Computed values

Task: estimate the ωB97X-D3(BJ) result for gaseous Mo(C2Me2)(CO)5⁻ (doublet, in loosely held pieces, anion of: (2-butyne)pentacarbonylmolybdenum).
Answer: minimum interatomic separation between Mo and C 1.935 angstrom

Q: What does ωB97X-D3(BJ) give for gaseous Mo(CO)4(py)⁺ (doublet, cation of: tetracarbonyl(pyridine)molybdenum)?
A: The shortest distance from the central molybdenum atom to a ligand carbon atom is 1.984 angstrom, the maximum centre-to-ligand Mo–C distance is 2.100 angstrom, the Mo–N interatomic distance is 2.209 angstrom, the smallest C–Mo–C bond angle is 84 degrees, the largest carbon–molybdenum–carbon bond angle is 179 degrees and the smallest ∠(C–Mo–N) is 89 degrees.